At the r²SCAN+U level, Cu8GeSi3O16 (space group C222) shows a formation energy of -1.63 eV/atom.
According to r²SCANh, Na2Ba2Ag2Pb3Bi2Te7 (space group P3m1) has a formation energy of -0.80 eV/atom.